Computed values

(110) Au3CsSi2 surface in Pmmn, #59 / r2SCAN / work function: 3.01 eV
(101) AsCu3S2Se2 surface in C2, #5 / the study of adsorption in HSE06+D4 (starting from r2SCAN's structures) / adsorption energy of H by HSE06+D4: -0.95 eV / adsorption energy of S by HSE06+D4: 0.05 eV / adsorption energy of H less that of S by HSE06+D4: -1.00 eV
AgGeInS4 in I-4, #82 / HSE06 / theoretical band gap: 2.01 eV
defect chalcopyrite Al2HgTe4, Al-site Be (Be_{Al}) / the study of a defect (r2SCAN+rVV10, along one configuration coordinate) / defect's Huang-Rhys factor: 17.9 / room-temperature width of the acceptor's emission band: 0.354 eV
Zr4NiIr in I422, (211) surface / RPA, on RPBE's structures / adsorption energy of CO in the RPA: -3.27 eV
Y4AlN3 in P63/mmc, (0001) surface / r2SCAN (remark: on the Y side of (0001), next to Y) / barrier to splitting gaseous H2 in r2SCAN: 0.06 eV / energy of H2's fragments side by side in r2SCAN: -2.48 eV / transition-state energy for splitting H2 in r2SCAN: 0.06 eV
Cr8LuO48Sc7Te8 in P-1, #2 / r2SCAN+U / shear modulus: 95 GPa / Young's modulus: 242 GPa
Co24Pt5 in I-43m, #217 / r2SCAN / volume: 11.6 Å³ per atom